First-principles data

compound; space group; system; method; remark; static dielectric constant κ
Y4S2TeSeH4; C2/m; -; DFT-PBEsol; -; 15.8
Sr₂ScO₃Cl; P4/nmm; -; DFT-r2SCAN; -; 25.8
AlSiCN; P3m1; +2.4% biaxial strain in the (0001) plane; DFT-r2SCAN; -; 9.8
MgZn2F6; P-31m; at 16 GPa; r2SCAN+D4; -; 6.9
NaAlSnTe₂Se₂; C2; -; DFT-r2SCAN; -; 8.9
SrS2; C2/c; on the lattice of CaS2; DFT-PBEsol; doubtful; 10.1
orthorhombic indium vanadate; -; -1.6% uniaxial deformation along [100]; DFT-r2SCAN; -; 8.8
gamma-lithium metaborate; -; -; r2SCAN+D3(BJ)-ATM; -; 7.6
ZnCdInPN₄; Pc; -; DFT-PBEsol; doubtful; 11.9
SrH₂PbO₂Cl₂; Cm; -; DFT-PBEsol; -; 14.0
lutetium stannate (Lu₂Sn₂O₇); C2/m; -; DFT-r2SCAN; -; 12.9
monoclinic gallium(III) selenide; -; under biaxial strain of +4.5% in the (010) plane; DFT-r2SCAN; -; 11.0